Calculations on Ta8Si9As7 [No. 99] with r2SCAN meta-GGA yield a ρ of 9.64 g/cc, a ΔE vs. competing phases of 8 meV per atom, a cohesion energy of 5.77 eV per atom and a N(E_F) of 0.24 per eV per atom.
With r2SCAN meta-GGA, we obtain for Co4EuKP4 [No. 65] a heat of formation of -0.71 eV per atom.